Task: estimate the HSE06 result for AgCuAl2Te4 in I-4.
Answer: theoretical band gap 2.07 eV

Q: What does HSE06 give for Ag$_2$BeGeO$_4$ in Pc?
A: The volume is 12.0 Å³/atom.